{"formula": "amorphous HfO₂ surface bearing 6.7 OH groups per nm²", "case": "reaction O-H* + AlMe3 → O-AlMe2* + CH4 (AlMe3 = trimethylaluminium), 1.19 nm² cell", "xc": "r²SCAN+rVV10", "remark": "one patch of a glass that a learned potential made", "q_B(reacting H, TS) from Bader charge analysis [e]": 0.47, "q_B(reacting Al, TS) from Bader charge analysis [e]": 2.44, "q_B(reacting C, TS) from Bader charge analysis [e]": -0.62}
{"formula": "gas-phase dissociation Ru(allyl)(cod)⁺ → Ru(cod)⁺ + allyl", "case": "cod: 1,5-cyclooctadiene", "xc": "ωB97M-V//ωB97X-D3(BJ)", "remark": "not checked against measurements", "dissociation energy at 0 K [eV]": 2.69}
{"formula": "bare Cu(111)", "case": "inhibitor layer of thiophene (bound by thiophene → C4H3S* + ½ H2), 1.48 nm² cell", "xc": "rev-vdW-DF2//r²SCAN+rVV10", "remark": "r2SCAN+rVV10 missed its lab check on layers' densities and losses; the full layer is unfavourable at 200 °C and 100 Pa", "incremental reaction energy per molecule from 4 to 4.7 molecules per nm² [eV]": 0.16, "incremental reaction energy per molecule from 4.7 to 5.4 molecules per nm² [eV]": 1.36}
{"formula": "rutile-phase TiO₂ containing 2 Ga and 1 Mo in place of Ti atoms per 8 formula units", "case": "lowest arrangement found, stress-free, space group Imm2", "xc": "r²SCAN+rVV10", "remark": "not checked against measurements", "O contribution to the valence band maximum": 0.99, "fraction of Mo character at the bottom of the conduction band": 0.55, "fraction of Ti character at the bottom of the conduction band": 0.23, "fraction of O character at the bottom of the conduction band": 0.22}
{"formula": "aqueous Si-O scission with F⁻ as the etching species (SiF₃-OSi(OH)₃ cluster for SiO₂)", "case": "3 further explicit waters, etchant at 1 mol/L, associative path", "xc": "r²SCAN-D4/SMD//B3LYP-D4", "remark": "this method missed its lab check", "G(reactant complex) − G(separated reactants) at 25 °C [kJ/mol]": 4.4, "G_rel of the 1st intermediate (adduct, T = 25 °C, referenced to separated reactants) [kJ/mol]": -45.5, "free energy of the second transition state (formation of the Si–O bond) relative to the isolated reactants at 25 °C [kJ/mol]": -17.1, "Gibbs free energy change from the separated reactants to the second intermediate, an adduct, at 25 °C [kJ/mol]": -35.2, "Gibbs free energy of TS3 (3 H transfers) relative to the separated reactants at 25 °C [kJ/mol]": -13.9, "Gibbs free energy change for forming the third intermediate (adduct) from the isolated reactants at 25 °C [kJ/mol]": -17.2}
{"formula": "perovskite (SrTiO₃)_8 containing 4 substitutional Ca at Sr positions", "case": "one quasi-random cell, (110) film clamped to the lattice of SrRuO3, space group Pm", "xc": "LDA", "remark": "not checked against measurements; functionals give different space groups; for one orientation of the dopants", "calculated bandgap [eV]": 2.08}
{"formula": "Sc4Ru7Ge6", "sg": "Im-3m", "case": "r2SCAN structure", "xc": "r2SCAN", "⟨v_F⟩ [×10⁵ m/s]": 2.48}
{"formula": "NH₃-aided reaction of liquid water with Si(SiH₃)₃-Br (a cluster model of silicon after a halogen etch) that breaks the Si-Br bond", "case": "3 further explicit waters, etchant at 1 mol/L, direct path with no adduct", "xc": "LC-ωPBE-D3(BJ)/SMD//B3LYP-D4", "remark": "this method missed its lab check; no saddle was found, so a constrained structure stands in for it", "Gibbs free energy of the transition state (Si–O formation, Si–Br cleavage and H transfer) relative to the separated reactants at 25 °C [kJ/mol]": 30.8}